With EV93, we obtain for Hf₃TiRh₄Bi₄ (P4̄3m) (remark: doubtful) an average high-frequency dielectric constant of 19.73 and a static refractive index n(0) averaged over directions of 4.442.
Calculations on MgHg₂Zn₃S₆ (P3m1) with DFT-PBEsol (remark: doubtful) yield an average high-frequency dielectric constant of 6.838, a mean phonon thermal conductivity κ_ph at a temperature of 300 K of 2.742 W m-1 K-1, a phonon thermal conductivity κ_ph in the plane normal to c at 300 K of 3.493 W m-1 K-1, a c-axis lattice thermal conductivity at 300 K of 1.241 W m-1 K-1, a directionally averaged lattice thermal conductivity at 300 K without isotope scattering of 2.817 W m-1 K-1 and a static refractive index n(0) averaged over directions of 2.615.
With DFT-PBEsol, we obtain for GaBr₂I (P6₃/mmc) (remark: doubtful) an average high-frequency dielectric constant of 5.530 and a static refractive index n(0) averaged over directions of 2.352.
With r2SCAN+D3(BJ)-ATM, we obtain for Rb3K3Te2F2 (Fmmm) an average high-frequency dielectric constant of 3.411 and a static refractive index n(0) averaged over directions of 1.847.
Calculations on KNaH₄N₂ (Pm) with DFT-PBEsol yield an average high-frequency dielectric constant of 2.828 and a static refractive index n(0) averaged over directions of 1.682.
Calculations on Ba₆ZrSe₆S₂ (I4/mmm) with DFT-r2SCAN yield an average high-frequency dielectric constant of 4.722, a static refractive index n(0) averaged over directions of 2.173 and an optical anisotropy Δn (n_e − n_o) of -0.001.
With DFT-r2SCAN, we obtain for CsKAuCl (R3m) an average high-frequency dielectric constant of 3.036, a static refractive index n(0) averaged over directions of 1.742 and an optical anisotropy Δn (n_e − n_o) of -0.055.
Calculations on CsAuO₂ (Cmcm) with DFT-PBEsol yield an average high-frequency dielectric constant of 3.542 and a static refractive index n(0) averaged over directions of 1.882.